Calculated properties

Task: estimate the DD-PBE0 on HSE06 geometries result for a defect pair of hafnium-site lanthanum and hafnium-site titanium in hafnon (HfSiO₄) (+1 charge state, S = 1, near-C1 symmetry).
Answer: total hafnium spin population -0.04 electrons, total lanthanum spin population 0.01 electrons, total oxygen spin population 2.06 electrons, total silicon spin population -0.02 electrons and total titanium spin population -0.01 electrons

Task: estimate the HSE06 result for Y on Hf's site next to Y on Hf's site in HfO2 [Pca21] (charge -1, spin 1/2, about C1 symmetry) (remark: this charge is never the stable one; the electron may be partly the host's own).
Answer: total hafnium spin population -0.04 electrons, total oxygen spin population 1.04 electrons and total yttrium spin population 0.00 electrons

Q: What does PBEsol on HSE06 geometries give for a defect pair of zirconium-site hafnium and zirconium-site lanthanum in baddeleyite (ZrO₂) (charge state 0, total spin 1/2, approximate point group C1) (remark: a lower, rearranged state exists)?
A: The total hafnium spin population is -0.01 electrons, the total lanthanum spin population is 0.03 electrons, the total oxygen spin population is 0.99 electrons and the total zirconium spin population is -0.01 electrons.

Q: What does DD-PBE0 on HSE06 geometries give for Hf on La's site next to Hf on La's site in hexagonal La2O3 [P-3m1] (charge +1, spin 1/2, about C1 symmetry) (remark: this charge is never the stable one)?
A: The total hafnium spin population is 0.13 electrons, the total lanthanum spin population is 0.41 electrons and the total oxygen spin population is 0.46 electrons.

Task: estimate the DD-PBE0 on HSE06 geometries result for hafnium-site manganese in ordered Hf₀.₅Zr₀.₅O₂ [Pc] (polar orthorhombic polymorph, (001) planes occupied alternately by hafnium and zirconium, defect with net charge -2, electron spin 5/2 and symmetry close to C1).
Answer: total hafnium spin population 0.02 electrons, total manganese spin population 4.65 electrons, total oxygen spin population 0.30 electrons and total zirconium spin population 0.03 electrons

Task: estimate the PBEsol on HSE06 geometries result for Hf on Si's site next to S on O's site in α-quartz SiO2 [P3221] (charge +3, spin 1/2, about C1 symmetry).
Answer: total hafnium spin population 0.00 electrons, total oxygen spin population 0.32 electrons, total sulfur spin population 0.67 electrons and total silicon spin population 0.01 electrons

Task: estimate the DD-PBE0 on HSE06 geometries result for magnesium-site hafnium in MgO [Fm-3m] (0 charge state, total spin 1, close to C2h).
Answer: total hafnium spin population 1.17 electrons, total magnesium spin population 0.25 electrons and total oxygen spin population 0.58 electrons